First-principles data

Crystal & Symmetry & System & Method & Remark & Equilibrium activation energy of diffusion as an interstitial, from its most stable site (Nb-rich) [eV] & Equilibrium activation energy of diffusion as an interstitial, from its most stable site (N-rich) [eV] \\
\hline
Nb2N & P-31m & dissolved Os, rich limits set by the pure elements or spontaneous vacancies, ignoring other compounds & PBEsol on r2SCAN geometries & not checked against measurements & 4.90 & 6.50 \\